A Zn atom (with a share of the trapped electrons; neighbours O at 1.91, 2.00 and 2.12 Å; nearest metal In at 2.63 Å; 4.03 Å from the defect) at interstitial H (charge -1; as a hydroxyl; nearest metals Zn at 2.4 Å, In at 2.7 Å, Ga at 3.0 Å, Zn at 3.4 Å and Zn at 4.0 Å) in InGaZnO<sub>4</sub> (amorphous, low density, 4.75 g/cm³) was studied in DFT-r2SCAN (remark: such values missed their lab check; a learned potential made the glass; metals trap two of the electrons, and in HSE06 such forms are almost never as stable as charge +1; includes a lasting rearrangement of the glass), where its nuclear quadrupole coupling constant C_Q of ⁶⁷Zn equals -18.8 MHz and its quadrupolar asymmetry equals 0.80.